{"formula": "GdxY1−xTaO4 (x = 0.5)", "sg": "C2/c", "case": "randomly mixed alloy", "xc": "DFT (r2SCAN)", "formation energy [eV per atom]": -3.53}
{"formula": "rhombohedral Hf1 N2 Sc1", "sg": "R-3m", "xc": "DFT (r2SCAN)", "formation energy [eV per atom]": -2.11}
{"formula": "Ge1.5Si1.5N4", "sg": "P63/m", "case": "randomly mixed alloy", "xc": "DFT (r2SCAN)", "formation energy [eV per atom]": -0.71}
{"formula": "triclinic S4 V1 Y1", "sg": "P-1", "xc": "r²SCAN+rVV10", "formation energy [eV per atom]": -1.45}
{"formula": "CdxZn1−xGeAs2 (x = 0.25)", "sg": "I-42d", "case": "randomly mixed alloy", "xc": "r²SCAN+rVV10", "formation energy [eV per atom]": -0.19}
{"formula": "HgxCd1−xTe (x = 0.257)", "sg": "F-43m", "case": "randomly mixed alloy", "xc": "r²SCAN+rVV10", "formation energy [eV per atom]": -0.42}
{"formula": "Al3.5In0.5C3", "sg": "R-3m", "case": "random alloy", "xc": "DFT (r2SCAN)", "formation energy [eV per atom]": -0.03}
{"formula": "rhombohedral As1 O3 Tl1", "sg": "R-3", "xc": "r²SCAN+rVV10", "formation energy [eV per atom]": -1.29}
{"formula": "AgGaxIn1−xO2 (x = 0.367)", "sg": "R-3m", "case": "randomly mixed alloy", "xc": "DFT (r2SCAN)", "formation energy [eV per atom]": -1.29}
{"formula": "HfxMo1−xS2 (x = 0.762)", "sg": "P-3m1", "case": "randomly mixed alloy", "xc": "r²SCAN+rVV10", "formation energy [eV per atom]": -1.51}
{"formula": "tetragonal Ba2 F6 Ni1", "sg": "I4/mmm", "xc": "r²SCAN+U", "formation energy [eV per atom]": -3.58}
{"formula": "Pd1−xRhx (x = 0.254)", "sg": "Fm-3m", "case": "randomly mixed alloy", "xc": "DFT (r2SCAN)", "formation energy [eV per atom]": 0.04}
{"formula": "VxTa1−xB2 (x = 0.75)", "sg": "P6/mmm", "case": "randomly mixed alloy", "xc": "DFT (r2SCAN)", "formation energy [eV per atom]": -0.74}
{"formula": "triclinic Cl8 H2 Rb1 Re1", "sg": "P-1", "xc": "r²SCAN+rVV10", "formation energy [eV per atom]": -1.04}
{"formula": "PtxMo1−xS2 (x = 0.952)", "sg": "P-3m1", "case": "randomly mixed alloy", "xc": "r²SCAN+rVV10", "formation energy [eV per atom]": -0.44}
{"formula": "triclinic Nb2 S9", "sg": "P-1", "xc": "r²SCAN+rVV10", "formation energy [eV per atom]": -0.68}
{"formula": "GexMg1−xTe (x = 0.756)", "sg": "R3m", "case": "randomly mixed alloy", "xc": "r²SCAN+rVV10", "formation energy [eV per atom]": -0.25}
{"formula": "Ni0.625Cu0.375WO4", "sg": "P2/c", "case": "random alloy", "xc": "r²SCAN+U", "formation energy [eV per atom]": -1.86}
{"formula": "cubic In1 Ni4 Zr1", "sg": "F-43m", "xc": "DFT (r2SCAN)", "formation energy [eV per atom]": -0.38}
{"formula": "VxMn1−xB2 (x = 0.75)", "sg": "P6/mmm", "case": "randomly mixed alloy", "xc": "DFT (r2SCAN)", "formation energy [eV per atom]": -0.65}
{"formula": "monoclinic Al2 O9 Y4", "sg": "P21/c", "xc": "DFT (r2SCAN)", "formation energy [eV per atom]": -3.69}
{"formula": "tetragonal Bi1 Nd2 O2", "sg": "I4/mmm", "xc": "DFT (r2SCAN)", "formation energy [eV per atom]": -2.82}
{"formula": "trigonal Ge2 La6 S14 Ti1", "sg": "P3", "xc": "DFT (r2SCAN)", "formation energy [eV per atom]": -1.95}
{"formula": "MgSixGe1−xN2 (x = 0.25)", "sg": "Pna21", "case": "randomly mixed alloy", "xc": "DFT (r2SCAN)", "formation energy [eV per atom]": -0.89}